{"compound": "LiHTe", "space_group": "Pmc21, no. 26", "system": "+2.25% (100) biaxial strain", "method": "rev-vdW-DF2", "electron effective mass m* [m_0]": 0.43}
{"compound": "YMgNO", "space_group": "Pca21, no. 29", "system": "fixed MgLaNO cell", "method": "OFR2", "electron effective mass m* [m_0]": 0.38}
{"compound": "InTlCl6", "space_group": "C2, no. 5", "system": "-3.6% (001) biaxial strain", "method": "HSE06+D3", "electron effective mass m* [m_0]": 0.84}
{"compound": "2H-GaCuO2", "space_group": "P63/mmc, no. 194", "system": "ε_[0001] = +1%, uniaxial", "method": "PBEsol+D3(BJ)", "electron effective mass m* [m_0]": 0.45}
{"compound": "BiSbSe3", "space_group": "C2/m, no. 12", "method": "SCAN", "electron effective mass m* [m_0]": 0.20}
{"compound": "C4H10N2O4", "space_group": "Pccn", "system": "-1% biaxial strain in the (010) plane", "method": "r2SCAN+D3(BJ)", "electron effective mass m* [m_0]": 3.09}
{"compound": "InHg2RbTe4", "space_group": "I222, no. 23", "method": "vdW-DF-cx", "electron effective mass m* [m_0]": 0.25}
{"compound": "Nb2Re2S7Te", "space_group": "Pm", "system": "+1.5% uniaxial strain along [010], other dimensions held", "method": "rVV10", "remark": "doubtful: the gap is so narrow that the bands may be inverted", "electron effective mass m* [m_0]": 4.17}
{"compound": "AgAlO2", "space_group": "P63/mmc", "system": "+2.25% shear strain between [0001] and [11-20]", "method": "GLLB-SC", "electron effective mass m* [m_0]": 0.53}
{"compound": "C4H8N2O4", "space_group": "C2/m, no. 12", "system": "applied [100]–[010] shear of +2.4%", "method": "LDA", "remark": "doubtful", "electron effective mass m* [m_0]": 1.81}
{"compound": "Sr4Hf3O10", "space_group": "I4/mmm", "system": "+0.5% biaxial strain in the (110) plane", "method": "r²SCAN", "electron effective mass m* [m_0]": 0.51}
{"compound": "Al3InS4F4", "space_group": "P3m1", "method": "rVV10", "electron effective mass m* [m_0]": 0.32}